We ran DD-PBE0 on HSE06 geometries on a nearest-neighbor Fe_Ga–Li_Ga pair in GaN (charge -1, spin 3, about Cs symmetry, nucleus: Ga with 4 N at 1.90 to 1.98 Å, 3.15 Å from the atom with the most spin, mean of 2 alike) (remark: a state with opposed spins is lower; not HSE06's ground state) and found that its quadrupole coupling eQVzz/h of ⁶⁹Ga is -14.5 MHz and its net spin on the atom (in its Voronoi cell) is 0.018 electrons.
We ran PBEsol on HSE06 geometries on Ca on Ga's site next to a vacancy of O in β-Ga2O3 [C2/m] (charge +2, spin 1/2, on the Ga site with 4 O at a mean 1.84 Å and the O site with 3 Ga at a mean 1.91 Å, about C1 symmetry, nucleus: Ga with 6 O at 1.92 to 2.08 Å, 2.06 Å from the atom with the most spin) (remark: the sign means little, as η is near 1) and found that its quadrupole coupling eQVzz/h of ⁶⁹Ga is -10.3 MHz.